Computed values

Q: What does r2SCAN give for O-site P (P$_{O}$) (next to 4 Gd) in gadolinium titanate [Fd$\bar{3}$m, cubic] (1 in 28)?
A: The substitutional energy is 9.85 eV.

Task: estimate the MS0 result for a neutral As vacancy defect (Vac$_{As}$) in SnAu$_{2}$Ba$_{2}$As [P$\bar{6}$m2, hexagonal] (24-atom cell, from the pure elements) (remark: doubtful: it includes the strain energy of another functional's geometry).
Answer: ΔE$_{f}$ 1.93 eV

Task: estimate the HSE06 result for a (11-20) film of IrLa$_{2}$Ca (about 8 Å thick (on the ordered crystal's own axes), with Ba for the outermost Ca).
Answer: work function 2.62 eV

Q: What does optB88-vdW give for the Al$_{6}$Rh$_{5}$Ru (0 0 1) surface [Immm, orthorhombic] (18.9 Å film)?
A: The average DOS within approximately ±0.2 eV of the Fermi level is 0.275 states/eV per atom.

Q: What does AM05 give for Pb substituting for P (site 1 of 5) in BeP2 [C2/c] (1 in 16) (remark: doubtful: it includes the strain energy of another functional's geometry)?
A: The substitutional energy is 2.57 eV.

Task: estimate the r²SCAN+D3(BJ)-ATM result for a neutral S vacancy defect (Vac$_{S}$) (site 4 of 4) in a sheet of scandium thiophosphate (36-atom cell, from the pure elements).
Answer: ΔE$_{f}$ 1.70 eV

Task: estimate the TM result for the In$_{3}$Au$_{6}$Sb$_{2}$ (0 1 0) surface [P2$_{1}$/c, monoclinic] (11.3 Å film).
Answer: work function 4.37 eV

Task: estimate the r²SCAN+D3(BJ) result for P substituting for N (site 3 of 7) in ScGa3Al3N7 [Cm] (1 in 21) (remark: doubtful: it includes the strain energy of another functional's geometry).
Answer: substitutional energy 3.22 eV

Q: What does HSE06 give for Cu$_{2}$Au$_{13}$ [P$\bar{1}$, triclinic]?
A: The average DOS within approximately ±0.4 eV of the Fermi level is 0.229 states/eV per atom.

Q: What does PBEsol+DMFT give for C-site F (F$_{C}$) (site 3 of 3) in Cr$_{3}$Ta$_{4}$C$_{7}$ [R3, rhombohedral] (7.14% F)?
A: The largest persistent d-electron local moment in the paramagnet is 1.685 μB and the maximum instantaneous local moment of a d shell is 2.439 μB.

Task: estimate the PET-OMat-S (machine-learned potential) result for Au$_{4}$Pd$_{3}$Y [Immm, orthorhombic].
Answer: lowest ω$_{opt}$(Γ) (< 0 if imaginary) 59.64 cm^-1

Task: estimate the PBEsol result for As substituting for Se (next to 1 Nb and 2 Ti) in a sheet of Nb2TiSe6 (1 in 18) (remark: doubtful).
Answer: substitutional energy 1.36 eV